Simulation summary

Q: What does r²SCAN+D3(BJ) give for In8Te3Se3S2 (space group No. 6) (+2% biaxial strain parallel to (001))?
A: The unit cell dimension a is 7.222 Å, the b-axis lattice constant is 4.186 Å, the c-axis lattice parameter is 16.88 Å, the ρ is 5.215 g cm⁻³, the avg. NN distance rNN is 2.681 Å and the d_min(Se–first shell) is 2.685 Å.

Task: estimate the DFT-PBEsol result for Hf3TiB4 (space group No. 65) (external pressure of 12 GPa).
Answer: unit cell dimension a 6.546 Å, b-axis lattice constant 9.270 Å, c-axis lattice parameter 3.287 Å, ρ 10.43 g cm⁻³, avg. NN distance rNN 2.284 Å and d_min(Hf–first shell) 2.319 Å

Task: estimate the PBE+U result for SmFeB3O7 (space group No. 67).
Answer: unit cell dimension a 8.000 Å, b-axis lattice constant 11.88 Å and c-axis lattice parameter 4.686 Å

Q: What does DFT-PBE give for ErCo9Si2 (space group I41/amd)?
A: The unit cell dimension a is 9.625 Å and the c-axis lattice parameter is 6.257 Å.

Task: estimate the DFT-PBE result for YFe2Co (space group No. 166).
Answer: unit cell dimension a 5.094 Å and c-axis lattice parameter 24.39 Å

Task: estimate the DFT-r2SCAN result for rock-salt CsCl (external pressure of 4 GPa).
Answer: unit cell dimension a 6.606 Å, ρ 3.879 g cm⁻³, avg. NN distance rNN 3.303 Å, d_min(Cl–first shell) 3.303 Å, distance from Cl to its farthest first-shell neighbor 3.303 Å and volume strain εV -16.05 %
As measured, CsCl (halite type, Fm-3m) at ambient pressure has a density of 3.23 g/cm³ (high-temperature phase). As measured, CsCl (β (B1, rock-salt), Fm-3m) at ambient pressure has a = 7.11 Å (high-temperature phase, above 730 K).

Q: What does DFT-PBE give for Zr3Ni3C (space group No. 227)?
A: The unit cell dimension a is 11.80 Å.

Task: estimate the DFT-r2SCAN result for TiCu (space group No. 187).
Answer: unit cell dimension a 2.693 Å, c-axis lattice parameter 4.522 Å, ρ 6.515 g cm⁻³, avg. NN distance rNN 2.693 Å, d_min(Ti–first shell) 2.693 Å and distance from Ti to its farthest first-shell neighbor 2.744 Å
As measured, TiCu (amorphous) has a density of 6.25 g/cm³.

Q: What does DFT-PBEsol give for GaIn3Sb4 (space group No. 38)?
A: The unit cell dimension a is 4.540 Å, the b-axis lattice constant is 9.090 Å, the c-axis lattice parameter is 12.84 Å, the ρ is 5.649 g cm⁻³, the avg. NN distance rNN is 2.740 Å and the d_min(Sb–first shell) is 2.683 Å.

Task: estimate the DFT-PBEsol result for Na2Ag3Cl5 (space group No. 12) (-3% biaxial strain parallel to (100)).
Answer: unit cell dimension a 13.29 Å, b-axis lattice constant 3.808 Å, c-axis lattice parameter 9.126 Å, ρ 4.462 g cm⁻³, avg. NN distance rNN 2.707 Å and d_min(Na–first shell) 2.731 Å

Q: What does DFT-PBE give for Cd4PTe2Br (space group Pmm2) (+2.4% uniaxial strain along [100])?
A: The unit cell dimension a is 4.667 Å, the b-axis lattice constant is 9.355 Å, the c-axis lattice parameter is 6.279 Å, the ρ is 4.941 g cm⁻³, the avg. NN distance rNN is 2.663 Å and the d_min(Te–first shell) is 2.778 Å.

Q: What does DFT-PBEsol give for MnNi (space group Amm2) (+1% uniaxial strain along [010])?
A: The unit cell dimension a is 4.006 Å, the b-axis lattice constant is 2.532 Å, the c-axis lattice parameter is 4.253 Å, the ρ is 8.746 g cm⁻³, the avg. NN distance rNN is 2.463 Å and the d_min(Mn–first shell) is 2.463 Å.

Task: estimate the DFT-PBE result for Zr2TiVSi4 (space group No. 47).
Answer: unit cell dimension a 3.704 Å, b-axis lattice constant 4.549 Å, c-axis lattice parameter 7.573 Å, ρ 5.122 g cm⁻³, avg. NN distance rNN 2.599 Å and d_min(Ti–first shell) 2.552 Å

Q: What does rev-vdW-DF2 give for SnTiTe4 (space group No. 164)?
A: The unit cell dimension a is 3.969 Å, the c-axis lattice parameter is 12.97 Å, the ρ is 6.355 g cm⁻³, the avg. NN distance rNN is 2.877 Å, the d_min(Te–first shell) is 2.808 Å and the distance from Te to its farthest first-shell neighbor is 2.946 Å.

Q: What does DFT-PBEsol give for FeGe2 (space group No. 69) (-1% biaxial strain parallel to (110))?
A: The unit cell dimension a is 4.834 Å, the b-axis lattice constant is 8.278 Å, the c-axis lattice parameter is 8.165 Å, the ρ is 8.177 g cm⁻³, the avg. NN distance rNN is 2.476 Å and the d_min(Fe–first shell) is 2.417 Å.
In the lab, unstrained FeGe2 (tetragonal, I4/mcm) shows a density of 7.7 g/cm³.

Q: What does DFT-PBEsol give for α-cristobalite-like CO2 (space group No. 92)?
A: The unit cell dimension a is 4.029 Å, the c-axis lattice parameter is 5.596 Å, the ρ is 3.219 g cm⁻³ and the avg. NN distance rNN is 1.374 Å.
Experiment gives CO2 (cubic, Pa-3) a density of 1.56 g/cm³ (194 K).